{"compound": "initially bare monoclinic HfO2(-111), after adding 10.7 HF per nm²", "system": "one impact of a neutral 50 eV Ar atom, at normal incidence, lateral offsets 1.26 Å from H (0.3 Å down from the top) and 1.79 Å from F (0.2 Å down from the top), surface at 0 K", "method": "r2SCAN molecular dynamics", "remark": "not checked against measurements; one trajectory, not a mean", "exit angle of the HF ejected from the front (from the normal) [degrees]": 55, "final polar angle of the scattered Ar atom relative to the surface normal [deg]": 30, "change in flight direction of the Ar projectile on reflection [deg]": 150}